DFT results

| crystal | symmetry | case | theory | electronic permittivity with the gap widened to HSE06's | static permittivity with the gap widened to HSE06's |
|---|---|---|---|---|---|
| trigonal SrZn2P2 | P-3m1, trigonal | carriers: both | PBEsol, with the gap widened to HSE06's | 9.8 | 18.4 |
| nordenskiöldine (CaSn(BO3)2) | - | carriers: electrons | PBEsol, with the gap widened to HSE06's | 3.0 | 9.0 |
| RbInO2 | R-3m | carriers: electrons | PBEsol, with the gap widened to HSE06's | 3.7 | 11.4 |
| hexagonal LuHSe | P-6m2, hexagonal | carriers: holes | PBEsol, with the gap widened to HSE06's | 8.1 | 16.0 |
| tetragonal K5LiO2S | P4/mmm, tetragonal | - | PBEsol, with the gap widened to HSE06's | 2.7 | 8.2 |
| orthorhombic CsAuS | Cmcm, orthorhombic | carriers: holes | PBEsol, with the gap widened to HSE06's | 4.1 | 8.7 |
| cubic NaLi2Sb | Fm-3m, cubic | carriers: electrons | PBEsol, with the gap widened to HSE06's | 8.1 | 15.8 |